* isolated neutral Ru–La atom pair, lowest electronic state found, positive if the La end is positive: scalar-relativistic r2SCAN dipole moment function μ(R) at R = 0.8 Å 1.99 D, dipole moment function μ(R) at R = 0.9 Å -1.37 D, dipole moment function μ(R) at R = 1 Å 0.14 D, dipole moment function μ(R) at R = 1.1 Å 1.91 D, dipole moment function μ(R) at R = 1.2 Å 3.29 D, dipole moment function μ(R) at R = 1.3 Å 4.10 D
* [TeO<sub>2</sub>F<sub>2</sub>(OH)<sub>2</sub>]2- (solvent: water), octahedral, singlet: ωB97M-V/SMD//B3LYP-D4 with no outer waters Te charge in Knizia's intrinsic atomic orbital scheme 2.80 e, mean q<sub>IAO</sub> per F ligand -0.69 e, average IAO charge per hydroxide ligand -0.55 e, average IAO charge per oxo ligand -1.16 e, intrinsic atomic orbital (IAO) charge of the most positive hydrogen 0.397 e
* ZrO<sub>2</sub> (Pca2₁) doped with Ti at 9.38% of the cation sublattice, stress-free, one quasi-random Zr29Ti3O64 cell, uniform polarization reversal with the polar and spacer layers swapping roles: r2SCAN+rVV10 mean anion displacement relative to the cations 0.519 angstrom, effective charge per anion over the polarization reversal path -1.96 e
* F–Si(100)(2×1) with one Si–F bond per dimer atom, surface F atom (bonded to Al of the adsorbate; 0.7 Å below the adsorbate-free surface's top heavy atom) beside reacted AlMe2Cl (split into CH3AlClF (with F from the slab, on F) and CH3 (on Si)), coverage 0.85 per nm²: PBEsol ΔSCF on r2SCAN+rVV10 geometries (remark: its lab check passed, but had no case like this; other products may be lower) F 1s BE (vs. E<sub>vac</sub> of the adsorbate-free surface, one-point calibration to experiment) 690.98 eV
* vapor-phase conversion of Ir(acac)(CO)<sub>2</sub> into IrH(SiHCl<sub>2</sub>)(acac)(CO)<sub>2</sub> by oxidative addition of SiH<sub>2</sub>Cl<sub>2</sub>, acac: acetylacetonate: PBE0-D3(BJ)//ωB97X-D3(BJ) (remark: the same calculation in ωB97M-V missed its lab check on activation energies) activation enthalpy ΔH‡ at 298 K for the singlet pathway from isolated reactants 40.6 kJ/mol
* the reaction CH3OH* → CH3O* + H* on Ru(0001) precovered with 1.3 (EtCp) per nm², 1.59 nm² cell: r2SCAN+rVV10//rev-vdW-DF2 (remark: the same calculation in rev-vdW-DF2 missed its lab check on clean surfaces' barriers; the clean surface's cell may differ in width) E<sub>TS</sub>(covered) − E<sub>TS</sub>(clean), both relative to the gas phase -0.12 eV
* planar-constrained hexagonal h-GaN with 8.33% of the cations replaced by Sr and 8.33% by Ti, stress-free, one quasi-random Ga40Sr4Ti4N48 cell: HSE06 on r2SCAN+rVV10 geometries (remark: this method missed its lab check) calculated E<sub>gap</sub> (counting any defect levels) 2.39 eV
* diffusion of the interstitial H along the Σ3 (111)[1-10] symmetric tilt grain boundary in CsCl-type NiAl: DFT (PBEsol) (remark: not checked against measurements) migration energy barrier in the [1-10] direction 0.83 eV, migration energy barrier in the [11-2] direction 0.83 eV, excess migration barrier over bulk for the easiest direction 0.27 eV, migration barrier in the easiest direction minus the bulk's, plus the segregation energy -0.35 eV